r²SCAN+rVV10 predicts that the (10-10) surface plane of Sc2Rh4ZnSn (space group R-3m, No. 166) (d_slab = 3.8 Å) has a DOS within ~0.2 eV of EF of 0.430 states/eV per atom.
optB88-vdW gives CuHfP2 (space group P4/nmm, No. 129) a DOS within ~0.2 eV of EF of 0.307 states/eV per atom.
PBEsol gives the (11-20) surface of HfTiPd4Al2 (space group P-6m2) (6.3 Å film) a DOS within ~0.2 eV of EF of 0.945 states/eV per atom.
HSE06 gives the (001) surface of Pd4Cu3Sn2 (space group C2/m) (15.9 Å film) a DOS within ~0.2 eV of EF of 0.317 states/eV per atom.
PBEsol predicts that a (100)-oriented slab of SrCuZnGe2 (around 9 Å in thickness, indices relative to the ordered structure's axes, outermost Zn exchanged for In) has a DOS within ~0.2 eV of EF of 0.445 states/eV per atom.
LDA gives HfPdNiAl (space group P-6m2, No. 187) a DOS within ~0.2 eV of EF of 0.609 states/eV per atom.
HSE06 gives the (110) surface plane of Y5PtAu4 (space group P4/mmm, No. 123) (d_slab = 5.0 Å) a DOS within ~0.2 eV of EF of 0.687 states/eV per atom.
HSE06 predicts that a (100)-oriented slab of Fe10Si (thickness ≈ 10 Å, Co substituted for the outermost Fe) has a DOS within ~0.2 eV of EF of 0.235 states/eV per atom, a spin polarization near the Fermi level of -15.93 % and a largest on-site spin moment of 3.233 Bohr magnetons.
rev-vdW-DF2 gives a 2D slab of ordered Zr0.75Ti0.25Se2 (space group R-3m, No. 166) (2-layer-thick film) a DOS within ~0.2 eV of EF of 0.102 states/eV per atom.
WC predicts that Y2Pd4Sn (space group R-3m, No. 166) has a DOS within ~0.2 eV of EF of 0.473 states/eV per atom.
HSE06 predicts that the (010) surface plane of Hf2Ta3Si4 (space group P21/c, No. 14) (d_slab = 10.2 Å) (remark: doubtful: the average over energy may be far from the value at the Fermi level itself, and can even change the other way) has a DOS within ~0.2 eV of EF of 0.313 states/eV per atom.
r2SCAN gives the (100) surface plane of Eu5Pd2 (space group C2/c, No. 15) (d_slab = 8.2 Å) a DOS within ~0.2 eV of EF of 1.204 states/eV per atom, a spin polarization near the Fermi level of 61.80 % and a largest on-site spin moment of 6.671 Bohr magnetons.
HSE12s gives Sc2RuCo (space group Fm-3m, No. 225) a DOS within ~0.2 eV of EF of 0.462 states/eV per atom and an average vF of 6.927 10⁵ m/s.
HISS predicts that the (101) surface plane of Ta4VGe3 (space group I4/mcm, No. 140) (d_slab = 11.1 Å) has a DOS within ~0.2 eV of EF of 0.306 states/eV per atom.
optB86b-vdW predicts that Y2RuNi (space group Fm-3m) has a DOS within ~0.2 eV of EF of 0.571 states/eV per atom and an average vF of 3.942 10⁵ m/s.
LDA gives the (100) surface of La4Sn2O (space group I4/mmm) (4.8 Å film) a DOS within ~0.2 eV of EF of 1.261 states/eV per atom.